First-principles data

With transition-state theory on RPBE, we obtain for a single Pt adatom at a close-packed step of Ni(100) (remark: the same calculation in r2SCAN+rVV10 missed its lab check on barriers; the search for paths was incomplete; a saddle lies slightly off the traced path; the prefactor is assumed, and may be tenfold off) an exchange rate per path for step descent at 25 °C of 0.0080 s⁻¹, an exchange rate per path for step descent at 100 °C of 6.4 s⁻¹, an exchange rate per path for step descent at 250 °C of 13000 s⁻¹ and an exchange rate per path for step descent at 400 °C of 900000 s⁻¹.

With transition-state theory on PBEsol, we obtain for an isolated Nb adatom at the B-type step (triangular microfacet) on Pd(111) (remark: the same calculation in r2SCAN+rVV10 missed its lab check on barriers; the adatom is metastable, as it's lower once it enters or rearranges the surface; the program warned about an electronic state; the prefactor is assumed, and may be tenfold off) an exchange rate per path for step descent at 25 °C of 8.6e+10 s⁻¹ and an exchange rate per path for step descent at 100 °C of 1.9e+11 s⁻¹.

Calculations on a single Zr adatom at an A step (with a square microfacet) of Re(0001) with transition-state theory on PBEsol with r2SCAN+rVV10's prefactor (remark: the same calculation in r2SCAN+rVV10 missed its lab check on barriers; the prefactor is assumed, and may be tenfold off) yield an exchange rate per path for step descent at 25 °C of 0.0050 s⁻¹, an exchange rate per path for step descent at 100 °C of 4.3 s⁻¹, an exchange rate per path for step descent at 250 °C of 9400 s⁻¹ and an exchange rate per path for step descent at 400 °C of 670000 s⁻¹.

With transition-state theory on r2SCAN+rVV10, we obtain for an isolated Cu adatom at the B-type step (triangular microfacet) on Zn(0001) (remark: this method missed its lab check on barriers; the prefactor is assumed, and may be tenfold off; only a scale, as the barrier is under 3 kT) an exchange rate per path for step descent at 25 °C of 9.1e+11 s⁻¹, an exchange rate per path for step descent at 100 °C of 1.1e+12 s⁻¹, an exchange rate per path for step descent at 250 °C of 1.4e+12 s⁻¹ and an exchange rate per path for step descent at 400 °C of 1.6e+12 s⁻¹.

With transition-state theory on PBEsol with r2SCAN+rVV10's prefactor, we obtain for a single Sb adatom at a close-packed step of Al(100) (remark: the same calculation in r2SCAN+rVV10 missed its lab check on barriers; the prefactor is assumed, and may be tenfold off) an exchange rate per path for step descent at 25 °C of 2.4e-06 s⁻¹, an exchange rate per path for step descent at 100 °C of 0.0093 s⁻¹, an exchange rate per path for step descent at 250 °C of 120 s⁻¹ and an exchange rate per path for step descent at 400 °C of 22000 s⁻¹.